First-principles data

Crystal  Theory  Calculated optical bandgap at the G0W0/BSE level [eV]  Lowest direct exciton energy (G0W0+BSE) [eV]  Calculated excitonic binding energy entering the optical bandgap [eV]
pyrochlore Lu2Sn2O7  G0W0 with the Bethe-Salpeter equation (from r2SCAN)  4.74  4.74  0.26